Relaxed structures from a DFT study of Hacac adsorbed on Al/Cu-terminated θ-CuAl2(101)

They can include metastable forms and reference structures, such as a clean host or a free molecule. Learned potentials proposed many of the starting structures, and made any amorphous part.

A slab (Al48C5Cu24H8O2), relaxed in rev-vdW-DF2 with the first 30 atoms held:
87
Lattice="12.0884 0 0 -3.0221 11.6434 0 0 0 25" pbc="T T F"
Al 3.979 2.763 6
Al 10.023 2.763 6
Al 0.957 6.644 6
Al 7.001 6.644 6
Al -2.065 10.525 6
Al 3.979 10.525 6
Cu 0 1.254 6.348
Cu 6.044 1.254 6.348
Cu 3.022 5.135 6.348
Cu 9.066 5.135 6.348
Cu 0 9.016 6.348
Cu 6.044 9.016 6.348
Al 0.957 3.626 6.696
Al 7.001 3.626 6.696
Al 3.979 7.507 6.696
Al 10.023 7.507 6.696
Al 0.957 11.388 6.696
Al 7.001 11.388 6.696
Al 2.065 1.235 7.896
Al 8.11 1.235 7.896
Al -0.957 5.116 7.896
Al 5.088 5.116 7.896
Al 2.065 8.997 7.896
Al 8.11 8.997 7.896
Cu 3.022 3.607 8.244
Cu 9.066 3.607 8.244
Cu 0 7.488 8.244
Cu 6.044 7.488 8.244
Cu 3.022 11.369 8.244
Cu 9.066 11.369 8.244
Al 5.062 2.08 8.571
Al 11.109 2.084 8.577
Al 2.089 5.995 8.606
Al 8.084 5.96 8.588
Al -0.99 9.83 8.6
Al 5.049 9.839 8.597
Al 7.026 3.536 9.712
Al 0.959 3.567 9.737
Al 0.939 11.348 9.701
Al 7.004 11.339 9.731
Al 10.017 7.445 9.751
Al 3.985 7.534 9.835
Cu 2.993 2.033 10.128
Cu 9.065 2.045 10.128
Cu -0.043 5.915 10.114
Cu 9.033 9.801 10.137
Cu 6.04 5.934 10.159
Cu 3.023 9.829 10.245
Al 0.961 0.498 10.504
Al 7.073 0.452 10.502
Al 4.018 4.304 10.482
Al 10.013 4.378 10.505
Al 0.868 8.331 10.459
Al 6.902 8.317 10.595
Al 2.009 5.828 11.499
Al 5.036 1.968 11.628
Al 11.098 2.013 11.647
Al 8.077 5.893 11.639
Al -0.977 9.82 11.723
Cu 6.113 4.23 11.94
Cu 3.015 0.456 12.034
Cu 9.133 0.461 12.021
Cu 0.008 4.315 12.015
Cu 9.095 8.21 12.024
Al 5.04 9.777 11.956
Cu 2.701 8.174 12.078
Al 4.71 6.351 12.19
Al 1.662 2.541 12.332
Al 7.751 2.496 12.339
Al -1.356 6.411 12.329
Al 7.816 10.392 12.297
Al 1.975 10.777 12.311
H 6.86 0.138 13.575
O 3.257 10.995 13.782
O 4.681 6.84 13.908
C 4.171 9.776 13.874
C 3.171 8.687 14.145
C 3.49 7.343 14.283
H 2.515 5.43 14.48
H 2.265 8.996 14.684
H 5.74 10.882 14.899
C 2.593 6.39 15.014
C 5.099 10.001 15.055
H 1.588 6.802 15.171
H 5.755 9.123 15.158
H 3.051 6.175 15.994
H 4.53 10.129 15.993

A slab (Al48C5Cu24H8O2), relaxed in rev-vdW-DF2 with the first 30 atoms held:
87
Lattice="12.0884 0 0 -3.0221 11.6434 0 0 0 25" pbc="T T F"
Al 3.979 2.763 6
Al 10.023 2.763 6
Al 0.957 6.644 6
Al 7.001 6.644 6
Al -2.065 10.525 6
Al 3.979 10.525 6
Cu 0 1.254 6.348
Cu 6.044 1.254 6.348
Cu 3.022 5.135 6.348
Cu 9.066 5.135 6.348
Cu 0 9.016 6.348
Cu 6.044 9.016 6.348
Al 0.957 3.626 6.696
Al 7.001 3.626 6.696
Al 3.979 7.507 6.696
Al 10.023 7.507 6.696
Al 0.957 11.388 6.696
Al 7.001 11.388 6.696
Al 2.065 1.235 7.896
Al 8.11 1.235 7.896
Al -0.957 5.116 7.896
Al 5.088 5.116 7.896
Al 2.065 8.997 7.896
Al 8.11 8.997 7.896
Cu 3.022 3.607 8.244
Cu 9.066 3.607 8.244
Cu 0 7.488 8.244
Cu 6.044 7.488 8.244
Cu 3.022 11.369 8.244
Cu 9.066 11.369 8.244
Al 5.067 2.08 8.581
Al 11.107 2.072 8.576
Al 2.049 5.965 8.586
Al 8.102 5.977 8.573
Al -0.991 9.848 8.588
Al 5.081 9.834 8.621
Al 0.978 3.548 9.716
Al 7.004 3.569 9.746
Al 10.028 7.493 9.745
Al 0.966 11.324 9.742
Al 7.011 11.355 9.74
Al 3.979 7.448 9.757
Cu 3.018 2.037 10.124
Cu 9.03 2.029 10.121
Cu 0 5.923 10.149
Cu 6.003 5.924 10.129
Cu 3.008 9.799 10.149
Cu 9.041 9.831 10.222
Al 0.967 0.498 10.515
Al 6.981 0.499 10.495
Al 10.072 4.269 10.472
Al 3.97 4.377 10.503
Al 0.938 8.267 10.54
Al 6.998 8.281 10.52
Al 8.059 5.816 11.495
Al 11.064 1.946 11.672
Al 5.038 2.016 11.655
Al 2.016 5.869 11.662
Al -0.977 9.819 11.668
Al 5.06 9.785 11.696
Cu 3.075 0.449 12.016
Cu 9.028 0.442 11.996
Cu 0.042 4.236 11.963
Cu 6.054 4.311 12.025
Cu 9.069 8.148 12.006
Cu 3.042 8.19 12.037
Al -1.398 6.263 12.18
Al 1.709 2.535 12.305
Al 7.695 2.522 12.334
Al 4.671 6.389 12.34
Al 1.708 10.318 12.332
Al 7.795 10.484 12.389
O -1.427 6.872 13.94
C 9.596 7.971 13.968
O 8.444 10.634 14.035
H 1.256 0.811 14.546
H 8.014 6.557 14.482
C -1.812 9.195 14.453
C -2.42 10.414 14.539
H -1.175 6.504 14.815
C 8.477 7.48 14.864
H 7.699 8.254 14.931
H -0.808 9.088 14.879
C -1.804 11.587 15.228
H -0.786 11.368 15.576
H 8.849 7.296 15.893
H 0.594 0.235 16.088

A slab (Al48C5Cu24H8O2), relaxed in rev-vdW-DF2 with the first 30 atoms held:
87
Lattice="12.0884 0 0 -3.0221 11.6434 0 0 0 25" pbc="T T F"
Al 3.979 2.763 6
Al 10.023 2.763 6
Al 0.957 6.644 6
Al 7.001 6.644 6
Al -2.065 10.525 6
Al 3.979 10.525 6
Cu 0 1.254 6.348
Cu 6.044 1.254 6.348
Cu 3.022 5.135 6.348
Cu 9.066 5.135 6.348
Cu 0 9.016 6.348
Cu 6.044 9.016 6.348
Al 0.957 3.626 6.696
Al 7.001 3.626 6.696
Al 3.979 7.507 6.696
Al 10.023 7.507 6.696
Al 0.957 11.388 6.696
Al 7.001 11.388 6.696
Al 2.065 1.235 7.896
Al 8.11 1.235 7.896
Al -0.957 5.116 7.896
Al 5.088 5.116 7.896
Al 2.065 8.997 7.896
Al 8.11 8.997 7.896
Cu 3.022 3.607 8.244
Cu 9.066 3.607 8.244
Cu 0 7.488 8.244
Cu 6.044 7.488 8.244
Cu 3.022 11.369 8.244
Cu 9.066 11.369 8.244
Al 5.031 2.077 8.601
Al 2.044 5.965 8.574
Al 8.094 5.968 8.575
Al -0.998 9.839 8.571
Al 5.062 9.843 8.585
Al 11.144 2.096 8.661
Al 6.996 3.558 9.742
Al 3.989 7.461 9.714
Al 10.03 7.453 9.741
Al 0.97 11.312 9.672
Al 6.983 11.333 9.745
Al 1.002 3.609 9.804
Cu 6.047 5.924 10.105
Cu 3.001 9.802 10.138
Cu 9.018 9.798 10.127
Cu 9.015 2.039 10.165
Cu 0.01 5.922 10.195
Cu 3.005 2.079 10.273
Al 9.912 4.434 10.449
Al 0.919 0.494 10.503
Al 4.021 4.376 10.491
Al 0.996 8.213 10.506
Al 6.958 8.286 10.495
Al 6.857 0.54 10.578
Al -1.028 9.636 11.606
Al 5.019 9.777 11.649
Al 11.053 1.938 11.73
Al 2.101 5.888 11.669
Al 8.017 5.937 11.681
Cu 3 0.226 11.851
Cu 9.017 0.426 12.031
Al 4.884 2.032 12.011
Cu -0.283 4.258 11.98
Cu 6.079 4.343 12.019
Cu 3.067 8.17 12.021
Cu 9.01 8.218 12.027
Al 7.645 2.514 12.344
Al -1.421 6.46 12.32
Al 4.825 6.512 12.262
Al 1.685 10.228 12.33
Al 7.705 10.348 12.321
Al 1.7 2.711 12.384
O 1.917 4.633 13.091
O 4.143 2.275 13.833
C 2.594 2.275 14.202
H 4.538 3.055 14.281
H 2.631 0.1 14.365
C 2.05 4.652 14.456
H 2.457 6.73 14.774
H 0.746 6.282 14.883
C 2.344 0.985 14.951
C 2.375 3.476 15.041
C 1.768 5.946 15.13
H 1.267 0.903 15.168
H 2.896 0.961 15.907
H 2.438 3.41 16.133
H 1.863 5.847 16.218

A slab (Al48C5Cu24H8O2), relaxed in rev-vdW-DF2 with the first 30 atoms held:
87
Lattice="12.0884 0 0 -3.0221 11.6434 0 0 0 25" pbc="T T F"
Al 3.979 2.763 6
Al 10.023 2.763 6
Al 0.957 6.644 6
Al 7.001 6.644 6
Al -2.065 10.525 6
Al 3.979 10.525 6
Cu 0 1.254 6.348
Cu 6.044 1.254 6.348
Cu 3.022 5.135 6.348
Cu 9.066 5.135 6.348
Cu 0 9.016 6.348
Cu 6.044 9.016 6.348
Al 0.957 3.626 6.696
Al 7.001 3.626 6.696
Al 3.979 7.507 6.696
Al 10.023 7.507 6.696
Al 0.957 11.388 6.696
Al 7.001 11.388 6.696
Al 2.065 1.235 7.896
Al 8.11 1.235 7.896
Al -0.957 5.116 7.896
Al 5.088 5.116 7.896
Al 2.065 8.997 7.896
Al 8.11 8.997 7.896
Cu 3.022 3.607 8.244
Cu 9.066 3.607 8.244
Cu 0 7.488 8.244
Cu 6.044 7.488 8.244
Cu 3.022 11.369 8.244
Cu 9.066 11.369 8.244
Al 5.057 2.07 8.578
Al 11.11 2.079 8.59
Al 2.049 5.954 8.604
Al 8.072 5.96 8.593
Al -0.976 9.844 8.588
Al 5.08 9.859 8.589
Al 7.023 3.538 9.702
Al 3.962 7.497 9.699
Al 0.963 3.559 9.762
Al 10.028 7.443 9.752
Al 0.966 11.326 9.752
Al 7.02 11.33 9.763
Cu 3 2.036 10.149
Cu -0.019 5.922 10.146
Cu 3.005 9.817 10.133
Cu 9.054 9.799 10.14
Cu 9.054 2.03 10.151
Cu 5.993 5.946 10.201
Al 0.955 0.487 10.506
Al 7.026 0.472 10.5
Al 10.051 4.349 10.502
Al 3.973 4.363 10.514
Al 0.955 8.276 10.491
Al 7 8.268 10.509
Al 5.046 1.947 11.626
Al 8.098 5.87 11.572
Al 11.077 1.985 11.66
Al 2 5.903 11.652
Al 5.018 9.727 11.685
Al -1.01 9.757 11.656
Cu 6.123 4.222 11.918
Cu 3.03 0.418 12.035
Cu 9.088 0.395 12.042
Cu 0.023 4.304 12.04
Cu 3 8.22 12.011
Cu 9.088 8.181 12.033
Al 1.639 2.494 12.341
Al -1.353 6.396 12.34
Al 4.626 6.473 12.282
Al 1.665 10.298 12.346
Al 7.716 10.269 12.332
Al 7.714 2.457 12.358
O 4.923 5.787 13.988
H 7.113 7.402 14.22
H 4.293 4.221 14.405
H 5.675 8.19 14.879
C 5.664 6.064 15.034
O 4.316 3.497 15.091
C 6.383 7.362 15.055
H 6.921 7.525 15.997
C 5.143 3.877 16.055
C 5.781 5.113 16.06
H 5.757 1.945 16.683
H 6.425 5.349 16.905
C 5.32 2.857 17.121
H 4.34 2.572 17.534
H 5.968 3.219 17.925
